Simulation summary

compound & symmetry & system & theory & remark & result \\
\hline
aqueous [Zn(C3H2O4)(H2O)4] & - & octahedral, singlet, ligand bound by 2 carboxyl O; ligand, in any protonation state: malonate & ωB97M-V/SMD//B3LYP-D4 with no outer waters & - & Wiberg bond order from Zn to the ligand's carboxyl O 0.14; lowest Wiberg bond order from Zn to water 0.09; highest Wiberg bond order from Zn to water 0.10 \\
Ni2Ga & P63/mmc & r2SCAN structure & PBEsol + Boltzmann transport with a constant mean free path & the same calculation in r2SCAN missed its lab check; the lattice has imaginary phonons at 295 K in one or more functionals; a component's sign depends on the scattering that is assumed; so anisotropic that a polycrystal's value can lie far from the mean & ordinary weak-field Hall coefficient at 295 K (negative if electron-like) (field along a) 0.067 ×10⁻¹⁰ m³/C; ordinary weak-field Hall coefficient at 295 K (negative if electron-like) (field along c) 0.841 ×10⁻¹⁰ m³/C; ordinary weak-field Hall coefficient at 295 K (negative if electron-like) (averaged over directions) 0.325 ×10⁻¹⁰ m³/C \\
a free-standing (100) film of 10 cation layers cut from rutile (P42/mnm) GeO2 & - & bare & LDA on r²SCAN+rVV10 geometries & not checked against measurements & surface energy (mean of both faces) 1.37 J/m2; energy relative to the bulk rutile (P42/mnm) phase 216.8 meV per cation; magnitude of the difference between its faces' vacuum levels 0.00 eV \\
underdense amorphous InGaZnO$_4$ of density 4.75 g/cm³ & - & O atom (bonded to 2 Ga; to 2 Ga and 1 Zn without the defect; 1.91 Å from the defect) at interstitial H (charge +1; as a hydroxyl; nearest metals Ga at 2.5 Å, Ga at 2.7 Å, In at 2.8 Å, Ga at 3.3 Å and Ga at 3.9 Å) & HSE06 on r²SCAN geometries & such values missed their lab check; a learned potential made the glass; includes a lasting rearrangement of the glass & quadrupole coupling C_Q of ¹⁷O -6.64 MHz \\
gamma2-CoZn$_{13}$ & - & - & RPBE//rev-vdW-DF2 & not checked against measurements & formation energy -0.05 eV/atom \\
clean Ru(0001) & - & inhibitor layer of 2,2,6,6-tetramethyl-3,5-heptanedione (enol) (bound by Hthd → C11H19O2* + ½ H2), 1.57 nm² cell, 0.6 molecules per nm² & r²SCAN+rVV10 & - & fraction of the surface covered by the molecules' van der Waals spheres 0.37; diameter of the widest opening 7.2 Å; mean height of the molecules' top atoms above the surface 5.2 Å \\
the reaction CH3NCH* → CH2NCH* + H* on Ni/Si-terminated NiSi(010) (axes b < a < c) & - & - & rev-vdW-DF2 & this method missed its lab check & activation barrier from the adsorbed reactant 0.75 eV \\
zinc-blende InP & F-43m & Y on In's site, neutral, 1e20 defects/cm³ & PBEsol (partly with r²SCAN force constants) + T-matrix and Boltzmann transport & the same calculation in r2SCAN missed its lab check & mean phonon-defect scattering rate from the force-constant change alone (0.5 THz) 0.17 ns⁻¹; mean phonon-defect scattering rate from the force-constant change alone (1 THz) 5.4 ns⁻¹; mean phonon-defect scattering rate from the force-constant change alone (1.5 THz) 73 ns⁻¹; mean phonon-defect scattering rate from the force-constant change alone (2 THz) 36 ns⁻¹; mean phonon-defect scattering rate from the force-constant change alone (3 THz) 1.4 ns⁻¹ \\
vitreous Si$_4$O$_5$N$_2$ & - & one NO molecule, at one cell's bottleneck, in a ring of 7 Si, 4 N and 3 O atoms, centred 1.99 Å from the nearest atom of the undisturbed glass, closest contact N to N 2.38 Å, at the transition state & r²SCAN+rVV10 & a learned potential made the glass; the search can miss sites where the gas takes an electron or reacts & harmonic wavenumber of the guest with the glass held still (highest mode) 1910 cm-1; harmonic wavenumber of the guest with the glass held still (2nd highest mode) 310 cm-1; harmonic wavenumber of the guest with the glass held still (3rd highest mode) 290 cm-1; harmonic wavenumber of the guest with the glass held still (4th highest mode) 240 cm-1; harmonic wavenumber of the guest with the glass held still (5th highest mode) 190 cm-1 \\
AlMe3 adsorbed on bare zinc-blende ZnS(110) & - & coverage 0.82 per nm², intact & rev-vdW-DF2//r²SCAN+rVV10 & the same calculation in r2SCAN+rVV10 missed its lab check; counts from the monomer, though the vapour can be largely dimers & adsorption energy (negative if bound) -0.91 eV \\
gaseous ZrBr & - & name: zirconium monobromide & ωB97M-V//ωB97X-D3(BJ) & not checked against measurements & anion vertical detachment energy 1.21 eV \\
ZnO & - & N-on-O substitution next to a N-on-O substitution, in its lowest form at each charge & r2SCAN meta-GGA & the pair may not be bound; not checked against measurements & relaxation volume (charge -2, Fermi level at the valence band top) 1.1 Å³; relaxation volume (charge -2, Fermi level at the conduction band bottom) -2.2 Å³; slope of the formation energy with tensile biaxial strain in the (001) plane (charge -2, Fermi level at the valence band top) 4 meV/%; slope of the formation energy with tensile strain under uniaxial stress along [100] (charge -2, Fermi level at the valence band top, minimum over orientations) -6 meV/%; slope of the formation energy with tensile strain under uniaxial stress along [100] (charge -2, Fermi level at the valence band top, maximum over orientations) 5 meV/% \\
reaction MoCpN* → Mo(Cp)* + N* on Mo(110) & - & - & r²SCAN+rVV10//rev-vdW-DF2 & the same calculation in rev-vdW-DF2 missed its lab check & activation barrier from the adsorbed reactant 1.02 eV \\
O vacancy with added 2 H near the interface of nitrided SiO2 on the polar faces of 4H-SiC & - & 0.9 Å into the amorphous SiO2 from interface 1, the Si face, (0001), of 4H-SiC against nitrided SiO2 & r2SCAN meta-GGA & one site in one model; this method missed its lab check & Si-H bond length (charge state 0) 1.461 Å; harmonic Si-H stretch wavenumber (charge state 0) 2345 cm-1; anharmonic Si-H stretch wavenumber (charge state 0) 2285 cm-1; harmonic Si-D stretch wavenumber (charge state 0) 1687 cm-1; anharmonic Si-D stretch wavenumber (charge state 0) 1656 cm-1 \\
Ge & Fd$\bar{3}$m, no. 227 & in shear on (111) along [-1-12], other stresses relaxed & DFT (PBEsol) & - & true shear stress (at 1.4% shear strain) 0.58 GPa; true shear stress (at 3.5% shear strain) 1.49 GPa; true shear stress (at 7% shear strain) 3.06 GPa; true shear stress (at 10.5% shear strain) 4.54 GPa; true shear stress (at 14% shear strain) 5.93 GPa; true shear stress (at 17.5% shear strain) 7.04 GPa \\
Si & - & S on a lattice site next to B on a lattice site, charge 0, spin 1/2, about C3v symmetry, nucleus: B with 3 Si at 2.02 Å, part of the defect and with the most spin & HSE06 hybrid DFT & probably depends on the cell's size & quadrupole coupling eQVzz/h of ¹¹B 3.17 MHz; field-gradient asymmetry η 0.00; net spin on the atom (in its Voronoi cell) 0.291 electrons; net s spin on the atom (in its PAW sphere) 0.011 electrons; net p spin on the atom (in its PAW sphere) 0.118 electrons \\
the gas-phase dissociative ionization e⁻ + MoCp2(NH2) → MoCp(NH2) + Cp⁺ + 2 e⁻ & - & - & r²SCAN-D4//ωB97X-D3(BJ) & not checked against measurements & thermochemical threshold energy at 0 K 11.54 eV \\
amorphous SiO$_2$ film surface with an areal OH density of 4.1/nm² & - & methoxo(methyl)bis(methylcyclopentadienyl)hafnium adsorbed on a full inhibitor layer of bis(dimethylamino)dimethylsilane (bound by SiMe2(NMe2)2 + H* → SiC4H12N* + C2H7N; 2.1 per nm²), less one molecule per cell,, 1.45 nm² cell, gas at 10 Pa & transition-state theory on rev-vdW-DF2//r²SCAN+rVV10 & not checked against measurements; one patch of a glass that a learned potential made; the reference layer relaxed to a lower form; the slab has a lower form; with estimated vibrations & log10 of the equilibrium fractional coverage by the intact molecule, ignoring reactions (250 °C) -7.5 \\
4H-SiC & - & Al-on-Si substitution, on the 2b site with 4 C neighbours at a mean 1.89 Å & r2SCAN meta-GGA & - & Bader charge of the Al atom (defect charge -1) 2.40 e \\
monoclinic HfO$_2$ & P2$_1$/c, no. 14 & W-on-Hf substitution, charge +1, spin 1/2, about C1 symmetry, nucleus: Hf with 7 O at 2.03 to 2.23 Å, 3.92 Å from the atom with the most spin & PBEsol on HSE06 geometries & - & net spin on the atom (in its Voronoi cell) 0.008 electrons \\
gas-phase reaction Al(OH)3 → Al(OH)2 + OH & - & - & ωB97M(2)//PBE0-D3(BJ) & not checked against measurements & bond dissociation enthalpy at 298 K 536.5 kJ/mol \\
a-In–Ga–Zn–O with cation ratio In:Ga:Zn = 2:2:1 & - & In atom (bonded to 5 O; 3.06 Å from the defect) at interstitial H (charge -1; as a hydroxyl; nearest metals Zn at 2.4 Å, In at 2.7 Å, In at 2.8 Å, Ga at 2.9 Å and In at 3.1 Å) & r2SCAN meta-GGA & not checked against measurements; a learned potential made the glass; metals trap two of the electrons, and in HSE06 such forms are almost never as stable as charge +1; without the cell's charged background, about 0.2 eV higher per unit of positive charge; with the core hole its sign may differ & initial-state In 1s binding-energy shift (relative to its element's mean in the defect-free film) -0.25 eV; initial-state In 1s binding-energy shift (relative to the same atom without the defect) -0.04 eV \\
gas-phase dissociation iPr-fmd⁺ (rearranged) → (CH3)2CHNCHNC(CH3)2⁺ + H & - & parent molecule: the neutral radical of the N,N'-diisopropylformamidinato ligand & ωB97M-V//ωB97X-D3(BJ) & not checked against measurements & dissociation energy at 0 K 3.88 eV \\
Ga-Zn-O in the amorphous phase (Ga:Zn at. ratio 1:2) & - & Ga atom (bonded to 4 O; 3.61 Å from the defect) at an O vacancy holding one H (charge +1; as H on metal; the missing O was bonded to 2 Ga and 2 Zn; nearest metals Ga at 1.7 Å, Zn at 2.5 Å, Zn at 2.7 Å, Zn at 3.4 Å and Ga at 3.6 Å) & r2SCAN meta-GGA & not checked against measurements; a learned potential made the glass; includes a lasting rearrangement of the glass; without the cell's charged background, about 0.2 eV higher per unit of positive charge; with the core hole its sign may differ & initial-state Ga 1s binding-energy shift (relative to its element's mean in the defect-free film) -0.13 eV; initial-state Ga 1s binding-energy shift (relative to the same atom without the defect) -0.19 eV \\